Relaxed structures from a DFT study of Mg on Si's site at the Si core of the 30° Shockley partial in SiC (F-43m)

They can include metastable forms and reference structures, such as a clean host or a free molecule. Learned potentials proposed many of the starting structures, and made any amorphous part.

The defect in the perfect supercell (C288MgSi287, charge +2, net moment 2.2 μB), relaxed in r2SCAN:
576
Lattice="16.0065 -15.0911 0 16.0065 15.0911 0 0 0 12.3218" pbc="T T T"
C 16.007 -13.204 0.002
Si 17.785 -12.576 0.001
C 12.449 -10.687 0.002
C 17.783 -10.69 0.001
Si 14.227 -10.059 0.001
Si 19.56 -10.063 0.001
C 8.892 -8.173 0.001
C 14.226 -8.174 0.001
C 19.557 -8.176 0.002
Si 10.67 -7.544 0.001
Si 16.004 -7.545 0.001
Si 21.333 -7.55 0.004
C 10.67 -5.659 0.001
C 16.003 -5.659 0.001
C 21.312 -5.662 0.01
Si 7.115 -5.03 0.001
Si 12.448 -5.03 0
Si 17.778 -5.029 0.001
Si 23.09 -5.023 0.025
C 7.115 -3.144 0.001
C 12.449 -3.145 0.001
C 17.782 -3.143 0.001
C 23.114 -3.139 0.004
C 28.462 -3.14 0.003
Si 3.56 -2.514 0.001
Si 8.893 -2.516 0
Si 14.227 -2.516 0
Si 19.559 -2.513 0.001
Si 24.883 -2.489 0.025
C 3.558 -0.629 0.002
C 8.893 -0.63 0.001
C 14.228 -0.63 0
C 19.561 -0.628 0.001
C 24.891 -0.599 0.011
C 30.238 -0.626 0.002
Si 0.005 0.002 0.002
Si 5.337 -0.001 0.001
Si 10.672 -0.003 0
Si 16.006 0 0
Si 21.338 0.004 0.001
Si 26.679 0.01 0.005
C 5.335 1.885 0.001
C 10.672 1.884 0.001
C 16.006 1.886 0
C 21.34 1.888 0.001
C 26.677 1.893 0.002
Si 7.114 2.51 0.001
Si 12.451 2.509 0
Si 17.785 2.516 0
Si 23.117 2.521 0.002
Si 28.457 2.52 0.002
C 7.113 4.397 0.001
C 12.451 4.396 0.001
C 17.785 4.402 0.001
C 23.119 4.405 0.001
Si 8.892 5.019 0.002
Si 14.23 5.027 0.001
Si 19.564 5.032 0.001
Si 24.898 5.033 0.001
C 8.892 6.91 0.002
C 14.23 6.916 0.001
C 19.564 6.917 0.001
Si 10.678 7.51 0.01
Si 16.011 7.545 0.001
Si 21.343 7.547 0.001
C 16.013 9.432 0.002
C 21.343 9.433 0.001
Si 12.486 10.067 0.01
Si 17.792 10.062 0.001
C 17.788 11.948 0.002
Si 14.239 12.581 0.002
C 10.78 9.355 0.185
Si 15.117 -12.575 1.541
C 15.116 -10.69 1.542
C 20.452 -10.69 1.541
Si 11.559 -10.059 1.541
Si 16.894 -10.061 1.541
C 11.559 -8.174 1.542
C 16.892 -8.175 1.542
C 22.23 -8.174 1.541
Si 8.003 -7.544 1.541
Si 13.337 -7.545 1.541
Si 18.669 -7.546 1.542
C 8.004 -5.659 1.542
C 13.336 -5.659 1.541
C 18.664 -5.659 1.543
C 24.005 -5.658 1.545
Si 9.782 -5.03 1.54
Si 15.114 -5.03 1.54
C 4.448 -3.144 1.542
C 9.782 -3.144 1.541
C 15.115 -3.144 1.541
C 20.447 -3.141 1.543
C 25.786 -3.14 1.545
Si 6.227 -2.515 1.541
Si 11.56 -2.516 1.54
Si 16.893 -2.514 1.54
Si 22.222 -2.508 1.547
Si 27.569 -2.511 1.543
C 0.892 -0.628 1.542
C 6.226 -0.629 1.542
C 11.56 -0.63 1.541
C 16.894 -0.629 1.54
C 22.227 -0.625 1.543
C 27.566 -0.628 1.541
Si 2.67 0.001 1.541
Si 8.004 -0.002 1.541
Si 13.339 -0.002 1.54
Si 18.672 0.002 1.54
Si 29.347 0.003 1.542
C 2.668 1.887 1.542
C 8.004 1.884 1.542
C 13.339 1.884 1.541
C 18.673 1.887 1.541
C 24.006 1.896 1.544
C 29.345 1.887 1.542
Si 4.447 2.515 1.541
Si 9.782 2.509 1.541
Si 15.118 2.514 1.54
Si 20.451 2.518 1.541
Si 25.787 2.521 1.543
C 9.782 4.397 1.542
C 15.118 4.401 1.541
C 20.452 4.403 1.541
C 25.787 4.404 1.542
Si 6.224 5.028 1.541
Si 11.564 5.011 1.544
Si 16.898 5.03 1.541
Si 22.23 5.034 1.541
C 16.897 6.917 1.541
C 22.231 6.918 1.542
Si 8.001 7.543 1.543
Si 13.348 7.54 1.544
Si 18.677 7.546 1.541
C 18.678 9.432 1.542
Si 15.138 10.064 1.545
Si 20.456 10.062 1.541
C 15.123 11.949 1.543
Si 16.902 12.579 1.542
Si 20.436 -5.026 1.552
Si 25.778 -5.023 1.571
Si 24 0.015 1.553
C 11.572 6.896 1.558
C 13.363 9.428 1.558
C 16.006 -13.204 3.082
Si 17.785 -12.575 3.081
C 12.448 -10.689 3.082
C 17.784 -10.689 3.081
Si 14.226 -10.06 3.081
Si 19.562 -10.061 3.081
C 8.891 -8.173 3.082
C 14.226 -8.175 3.082
C 19.561 -8.174 3.081
Si 10.67 -7.545 3.081
Si 16.003 -7.545 3.081
Si 21.338 -7.545 3.082
C 10.67 -5.659 3.082
C 16.002 -5.659 3.082
C 21.336 -5.658 3.083
Si 7.116 -5.029 3.081
Si 12.448 -5.03 3.08
Si 17.777 -5.029 3.083
Si 23.111 -5.026 3.086
C 7.115 -3.144 3.082
C 12.448 -3.145 3.081
C 17.781 -3.143 3.081
C 23.116 -3.141 3.082
C 28.457 -3.144 3.081
Si 3.561 -2.514 3.081
Si 8.893 -2.515 3.081
Si 14.227 -2.516 3.08
Si 19.557 -2.511 3.083
Si 24.893 -2.507 3.086
C 3.559 -0.628 3.082
C 8.893 -0.63 3.082
C 14.227 -0.63 3.081
C 19.559 -0.626 3.082
C 24.896 -0.624 3.083
C 30.235 -0.629 3.082
Si 0.002 0.001 3.081
Si 5.337 0 3.081
Si 10.672 -0.002 3.081
Si 16.005 0 3.08
Si 21.336 0.005 3.083
Si 26.676 0.004 3.082
C 5.336 1.887 3.082
C 10.672 1.884 3.082
C 16.006 1.886 3.081
C 21.339 1.889 3.082
C 26.676 1.888 3.082
Si 7.114 2.514 3.081
Si 12.452 2.507 3.082
Si 17.784 2.516 3.08
Si 23.116 2.522 3.084
Si 28.455 2.517 3.081
C 7.114 4.402 3.081
C 12.454 4.394 3.084
C 17.785 4.402 3.081
C 23.118 4.405 3.082
Si 8.893 5.027 3.081
Si 14.232 5.026 3.082
Si 19.564 5.032 3.081
Si 24.898 5.033 3.082
C 8.893 6.917 3.081
C 14.233 6.913 3.084
C 19.564 6.918 3.081
Si 10.672 7.539 3.085
Si 16.013 7.544 3.082
Si 21.343 7.547 3.081
C 10.677 9.428 3.102
C 16.016 9.431 3.085
C 21.344 9.433 3.082
Si 12.457 10.063 3.085
Si 17.794 10.062 3.082
C 17.788 11.948 3.082
Si 14.232 12.578 3.082
Si 15.117 -12.575 4.621
C 15.116 -10.69 4.622
C 20.453 -10.689 4.622
Si 11.559 -10.06 4.621
Si 16.894 -10.06 4.621
C 11.559 -8.175 4.622
C 16.894 -8.174 4.621
C 22.23 -8.174 4.621
Si 8.003 -7.544 4.621
Si 13.336 -7.545 4.621
Si 18.671 -7.545 4.621
C 8.003 -5.659 4.622
C 13.336 -5.66 4.622
C 18.669 -5.658 4.621
C 24.006 -5.658 4.621
Si 9.782 -5.03 4.621
Si 15.113 -5.03 4.621
Si 20.445 -5.028 4.621
Si 25.779 -5.024 4.621
C 4.449 -3.143 4.622
C 9.782 -3.145 4.622
C 15.115 -3.144 4.621
C 20.448 -3.142 4.621
C 25.785 -3.141 4.622
Si 6.227 -2.514 4.621
Si 11.56 -2.516 4.621
Si 16.892 -2.514 4.621
Si 22.224 -2.51 4.621
Si 27.567 -2.512 4.622
C 0.89 -0.628 4.622
C 6.226 -0.629 4.622
C 11.56 -0.63 4.621
C 16.893 -0.628 4.621
C 22.227 -0.626 4.621
C 27.566 -0.628 4.622
Si 2.669 0.001 4.621
Si 8.005 -0.001 4.621
Si 13.339 -0.004 4.621
Si 18.67 0.003 4.621
Si 24.005 0.006 4.621
Si 29.346 0.002 4.622
C 2.668 1.887 4.622
C 8.004 1.886 4.622
C 13.341 1.882 4.621
C 18.672 1.888 4.621
C 24.007 1.89 4.622
C 29.344 1.886 4.622
Si 4.447 2.515 4.621
Si 9.783 2.512 4.621
Si 15.119 2.512 4.621
Si 20.45 2.518 4.621
Si 25.786 2.518 4.621
C 9.783 4.4 4.621
C 15.12 4.399 4.622
C 20.451 4.404 4.622
C 25.787 4.403 4.622
Si 6.224 5.03 4.621
Si 11.563 5.023 4.621
Si 16.898 5.029 4.621
Si 22.229 5.034 4.621
C 11.565 6.912 4.621
C 16.899 6.916 4.622
C 22.231 6.919 4.622
Si 8.001 7.545 4.621
Si 13.344 7.543 4.621
Si 18.678 7.546 4.622
C 13.346 9.43 4.622
C 18.68 9.432 4.622
Si 15.126 10.062 4.622
Si 20.458 10.062 4.622
C 15.119 11.947 4.622
Si 16.899 12.577 4.622
C 10.677 9.428 6.142
C 16.006 -13.205 6.162
Si 17.785 -12.575 6.161
C 12.448 -10.689 6.162
C 17.784 -10.689 6.162
Si 14.226 -10.06 6.161
Si 19.562 -10.061 6.161
C 8.891 -8.173 6.162
C 14.226 -8.175 6.162
C 19.561 -8.174 6.161
Si 10.67 -7.545 6.161
Si 16.003 -7.545 6.16
Si 21.338 -7.545 6.16
C 10.67 -5.659 6.162
C 16.002 -5.66 6.161
C 21.336 -5.658 6.16
Si 7.116 -5.029 6.161
Si 12.448 -5.03 6.161
Si 17.777 -5.028 6.158
Si 23.111 -5.027 6.156
C 7.115 -3.144 6.162
C 12.448 -3.145 6.162
C 17.781 -3.143 6.161
C 23.116 -3.141 6.16
C 28.457 -3.144 6.162
Si 3.561 -2.514 6.161
Si 8.893 -2.515 6.161
Si 14.227 -2.516 6.161
Si 19.557 -2.511 6.159
Si 24.892 -2.507 6.156
C 3.559 -0.628 6.162
C 8.893 -0.63 6.162
C 14.227 -0.63 6.162
C 19.559 -0.626 6.161
C 24.896 -0.624 6.16
C 30.235 -0.629 6.162
Si 0.002 0.001 6.161
Si 5.337 0 6.161
Si 10.672 -0.002 6.161
Si 16.005 0 6.161
Si 21.336 0.005 6.16
Si 26.676 0.004 6.161
C 5.336 1.887 6.162
C 10.672 1.884 6.161
C 16.006 1.886 6.162
C 21.339 1.889 6.161
C 26.676 1.888 6.162
Si 7.114 2.514 6.161
Si 12.452 2.507 6.16
Si 17.784 2.516 6.162
Si 23.116 2.522 6.159
Si 28.455 2.517 6.161
C 7.114 4.402 6.161
C 12.454 4.394 6.158
C 17.785 4.402 6.162
C 23.118 4.405 6.161
Si 8.893 5.027 6.161
Si 14.232 5.026 6.16
Si 19.564 5.032 6.162
Si 24.898 5.033 6.161
C 8.893 6.917 6.161
C 14.233 6.913 6.159
C 19.564 6.918 6.163
Si 10.672 7.539 6.157
Si 16.013 7.544 6.161
Si 21.343 7.547 6.162
C 16.016 9.431 6.159
C 21.344 9.433 6.163
Si 12.457 10.063 6.158
Si 17.794 10.062 6.161
C 17.788 11.948 6.162
Si 14.232 12.578 6.161
Si 15.117 -12.575 7.701
C 15.116 -10.69 7.702
C 20.452 -10.69 7.702
Si 11.559 -10.059 7.701
Si 16.894 -10.061 7.701
C 11.559 -8.174 7.702
C 16.892 -8.175 7.701
C 22.23 -8.174 7.702
Si 8.003 -7.544 7.702
Si 13.337 -7.545 7.701
Si 18.669 -7.546 7.699
C 8.004 -5.659 7.703
C 13.336 -5.659 7.702
C 18.664 -5.659 7.699
C 24.005 -5.658 7.697
Si 9.782 -5.03 7.701
Si 15.114 -5.03 7.701
Si 20.436 -5.026 7.689
Si 25.778 -5.023 7.671
C 4.448 -3.144 7.702
C 9.782 -3.144 7.702
C 15.115 -3.144 7.702
C 20.447 -3.141 7.699
C 25.786 -3.14 7.698
Si 6.227 -2.515 7.702
Si 11.56 -2.516 7.701
Si 16.893 -2.514 7.701
Si 22.222 -2.508 7.695
Si 27.569 -2.511 7.7
C 0.892 -0.628 7.702
C 6.226 -0.629 7.702
C 11.56 -0.63 7.702
C 16.894 -0.629 7.702
C 22.227 -0.624 7.699
C 27.566 -0.628 7.702
Si 2.67 0.001 7.701
Si 8.004 -0.002 7.701
Si 13.339 -0.003 7.701
Si 18.672 0.002 7.702
Si 24 0.014 7.69
Si 29.347 0.003 7.701
C 2.668 1.887 7.702
C 8.004 1.884 7.701
C 13.34 1.884 7.702
C 18.673 1.887 7.702
C 24.006 1.896 7.699
C 29.345 1.887 7.702
Si 4.447 2.515 7.701
Si 9.782 2.509 7.701
Si 15.118 2.513 7.702
Si 20.451 2.518 7.702
Si 25.787 2.521 7.7
C 9.782 4.397 7.7
C 15.118 4.401 7.702
C 20.452 4.403 7.702
C 25.787 4.404 7.702
Si 6.223 5.028 7.701
Si 11.564 5.011 7.697
Si 16.898 5.03 7.702
Si 22.23 5.033 7.702
C 11.572 6.896 7.685
C 16.897 6.917 7.702
C 22.231 6.918 7.703
Si 8 7.543 7.699
Si 13.348 7.54 7.699
Si 18.677 7.546 7.702
C 13.363 9.428 7.686
C 18.678 9.432 7.702
Si 15.138 10.064 7.698
Si 20.456 10.062 7.702
C 15.122 11.949 7.701
Si 16.902 12.579 7.701
C 10.781 9.354 9.056
C 16.007 -13.204 9.242
Si 17.786 -12.576 9.241
C 12.449 -10.687 9.242
C 17.783 -10.69 9.242
Si 14.227 -10.059 9.241
Si 19.56 -10.063 9.241
C 8.892 -8.173 9.243
C 14.226 -8.174 9.242
C 19.557 -8.176 9.241
Si 21.333 -7.55 9.238
Si 10.67 -7.544 9.242
Si 16.004 -7.545 9.241
C 10.67 -5.659 9.242
C 16.002 -5.659 9.242
C 21.312 -5.662 9.232
Si 7.115 -5.03 9.242
Si 12.448 -5.03 9.241
Si 17.778 -5.029 9.24
Si 23.09 -5.023 9.217
C 7.115 -3.144 9.243
C 12.449 -3.145 9.242
C 17.782 -3.143 9.242
C 23.114 -3.139 9.238
C 28.462 -3.14 9.241
Si 3.56 -2.514 9.242
Si 8.893 -2.516 9.242
Si 14.227 -2.516 9.241
Si 19.559 -2.513 9.241
Si 24.883 -2.489 9.218
C 3.558 -0.629 9.243
C 8.893 -0.63 9.242
C 14.228 -0.63 9.242
C 19.561 -0.628 9.242
C 24.892 -0.6 9.232
C 30.238 -0.626 9.242
Si 0.005 0.002 9.241
Si 5.337 -0.001 9.242
Si 10.672 -0.003 9.241
Si 16.006 0 9.242
Si 21.338 0.004 9.241
Si 26.679 0.01 9.239
C 5.335 1.885 9.242
C 10.672 1.884 9.242
C 16.006 1.886 9.242
C 21.34 1.888 9.242
C 26.677 1.893 9.242
Si 7.114 2.51 9.241
Si 12.451 2.509 9.242
Si 17.785 2.516 9.242
Si 23.117 2.521 9.241
Si 28.457 2.52 9.241
C 7.113 4.397 9.241
C 12.451 4.396 9.242
C 17.785 4.402 9.242
C 23.119 4.405 9.242
Si 8.892 5.019 9.24
Si 14.23 5.027 9.242
Si 19.564 5.032 9.242
Si 24.898 5.033 9.242
C 8.891 6.91 9.24
C 14.23 6.916 9.242
C 19.564 6.917 9.243
Si 10.678 7.509 9.232
Si 16.011 7.545 9.242
Si 21.343 7.547 9.242
C 16.013 9.432 9.242
C 21.343 9.433 9.243
Si 12.487 10.067 9.233
Si 17.792 10.062 9.242
C 17.788 11.948 9.243
Si 14.239 12.581 9.241
Si 15.121 -12.572 10.782
C 15.117 -10.687 10.783
C 20.447 -10.695 10.782
Si 11.56 -10.058 10.782
Si 16.895 -10.06 10.782
C 11.559 -8.174 10.783
C 16.893 -8.174 10.782
C 22.208 -8.194 10.782
Si 8.003 -7.544 10.782
Si 13.337 -7.545 10.782
Si 18.67 -7.546 10.782
C 8.003 -5.659 10.783
C 13.337 -5.659 10.783
C 18.666 -5.659 10.782
C 23.789 -5.736 10.782
Si 9.782 -5.03 10.782
Si 15.114 -5.03 10.781
Si 20.44 -5.028 10.782
Mg 25.785 -5.028 10.782
C 4.448 -3.144 10.783
C 9.782 -3.145 10.783
C 15.116 -3.144 10.782
C 20.45 -3.143 10.782
C 25.787 -2.912 10.782
Si 6.227 -2.515 10.782
Si 11.56 -2.516 10.782
Si 16.893 -2.514 10.782
Si 22.225 -2.51 10.782
Si 27.596 -2.49 10.783
C 0.891 -0.628 10.783
C 6.226 -0.629 10.783
C 11.56 -0.63 10.782
C 16.895 -0.629 10.782
C 22.229 -0.627 10.782
C 27.578 -0.601 10.783
Si 2.67 0 10.782
Si 8.004 -0.002 10.782
Si 13.339 -0.002 10.782
Si 18.672 0.002 10.782
Si 24.003 0.011 10.782
Si 29.361 0.013 10.783
C 2.667 1.885 10.783
C 8.004 1.884 10.782
C 13.34 1.884 10.782
C 18.673 1.887 10.782
C 24.007 1.894 10.783
C 29.348 1.894 10.783
Si 4.445 2.51 10.782
Si 9.783 2.509 10.782
Si 15.118 2.514 10.782
Si 20.451 2.517 10.782
Si 25.787 2.52 10.782
C 9.782 4.397 10.782
C 15.118 4.401 10.782
C 20.452 4.403 10.783
C 25.787 4.404 10.783
Si 6.219 5.012 10.782
Si 11.563 5.018 10.782
Si 16.897 5.03 10.782
Si 22.23 5.033 10.782
C 11.564 6.909 10.782
C 16.897 6.917 10.783
C 22.231 6.918 10.783
Si 7.99 7.51 10.782
Si 13.345 7.542 10.782
Si 18.677 7.546 10.782
C 13.348 9.432 10.783
C 18.678 9.432 10.783
Si 15.13 10.063 10.783
Si 20.456 10.062 10.782
C 15.122 11.948 10.783
Si 16.902 12.578 10.783
